Computed values

Formula & Symmetry & Case & Functional & Result \\
\hline
W3SnSe5Te3 & P3m1, No. 156 & with the lattice vectors of VW3Se5Te3 & r2SCAN+rVV10 & density of electronic states g(E) within roughly 0.4 eV on either side of the Fermi level 0.438 states/eV per atom \\
Zn3Ni7 & C2/m, No. 12 & ferromagnetic & MS1 & density of electronic states g(E) within roughly 0.4 eV on either side of the Fermi level 0.640 states/eV per atom; spin polarization P close to the Fermi level -41.34 %; maximum local spin moment 0.618 Bohr magnetons \\
ordered Co2Si0.5Ge0.5 & Pmn21, No. 31 & - & DFT (LDA) & density of electronic states g(E) within roughly 0.4 eV on either side of the Fermi level 1.146 states/eV per atom; spin polarization P close to the Fermi level -8.57 %; maximum local spin moment 0.318 Bohr magnetons \\
PbInPt10 & Pmmm, No. 47 & - & WC & density of electronic states g(E) within roughly 0.4 eV on either side of the Fermi level 0.864 states/eV per atom \\
SnCu4GeTe6 & Cm, No. 8 & under uniaxial strain of -0.5% in the [010] direction & DFT-r2SCAN & density of electronic states g(E) within roughly 0.4 eV on either side of the Fermi level 0.186 states/eV per atom; strain energy Es 0.175 meV per atom; tension-positive uniaxial stress -0.360 GPa \\
FeNb2Ta3 & Cmmm, No. 65 & non-spin-polarized & HISS & density of electronic states g(E) within roughly 0.4 eV on either side of the Fermi level 0.688 states/eV per atom \\
MoNb11 & Immm, No. 71 & with the lattice vectors of V11Mo & SOGGA11 & density of electronic states g(E) within roughly 0.4 eV on either side of the Fermi level 0.962 states/eV per atom \\
Au8Cd3 & C2/m & - & DFT-PBEsol & density of electronic states g(E) within roughly 0.4 eV on either side of the Fermi level 0.283 states/eV per atom \\
Y5LaSb6 & C2/m, No. 12 & strained +1.5% in shear between [100] and [010] & AM05 & density of electronic states g(E) within roughly 0.4 eV on either side of the Fermi level 0.173 states/eV per atom \\
Mo6W5Nb & Immm, No. 71 & - & BEEF-vdW & density of electronic states g(E) within roughly 0.4 eV on either side of the Fermi level 0.506 states/eV per atom \\
AlCu6Co & P4/mmm, No. 123 & - & SOGGA & density of electronic states g(E) within roughly 0.4 eV on either side of the Fermi level 0.517 states/eV per atom; maximum local spin moment 1.230 Bohr magnetons \\
TiCr2AlC2 & P63/mmc & +3.38% shear strain between [11-20] and [0001] & DFT-HSE06 & density of electronic states g(E) within roughly 0.4 eV on either side of the Fermi level 0.259 states/eV per atom; spin polarization P close to the Fermi level 17.74 %; maximum local spin moment 2.130 Bohr magnetons \\
orthorhombic chrome carbide & - & P = 3 GPa & DFT (LDA) & density of electronic states g(E) within roughly 0.4 eV on either side of the Fermi level 0.693 states/eV per atom \\
BiAgSr2 & P4/mmm, No. 123 & P4/mmm-ordered, unlike-pair fraction 67% & DFT-r2SCAN & density of electronic states g(E) within roughly 0.4 eV on either side of the Fermi level 0.295 states/eV per atom; energy relative to the Fm-3m ordering 60.77 meV per atom \\
SnMn2YSi & I4mm, No. 107 & under uniaxial strain of -1% in the [110] direction & DFT-PBEsol & density of electronic states g(E) within roughly 0.4 eV on either side of the Fermi level 0.572 states/eV per atom; maximum local spin moment 2.181 Bohr magnetons; strain energy Es 1.102 meV per atom; tension-positive uniaxial stress -1.907 GPa \\
PtAlCu10 & P-62m, No. 189 & - & DFT (LDA) & density of electronic states g(E) within roughly 0.4 eV on either side of the Fermi level 0.346 states/eV per atom \\